Calculated properties

## CsCrTe$_2$ (R$\bar{3}$m, no. 166), (11$\bar{2}$0)-oriented surface, 6.2 Å thick layer
HSEsol results
magnetization M: 0.75 μB/atom

## Fe$_2$Pt$_2$Pd$_5$ (C2/m, no. 12)
HISS results
magnetization M: 1.04 μB/atom